DFT results

| compound | space group | system | method | result |
|---|---|---|---|---|
| wurtzite ZnO | P63mc | Cl on O's site next to S on O's site | PBE0 | complex binding energy for (Cl_O–S_O)¹⁺ from Cl_O¹⁺ + S_O⁰ (positive = bound) -0.04 eV |
| LaRu₂Al₂B | #123 | neutral missing La atom, La-rich | DFT (r2SCAN) | energy of formation with atoms fixed at their unrelaxed positions 4.59 eV; total moment difference (final − initial) 0.0 Bohr magnetons |
| PdP₂ | #15 | C substituting for P | r2SCAN with HSE06 band edges | acceptor level (0/1−) above Ev 0.02 eV; acceptor level (0/1−) below Ec 0.98 eV |
| MoSi2-type Zr₂Pd | #139 | (001) surface, terminated by Pd over Zr and, on the other side, terminated by Zr over Zr | DFT (r2SCAN) | mean E_surf 1.76 J/m^2; mean tensile surface stress τ (in-plane average) 1.1 N/m |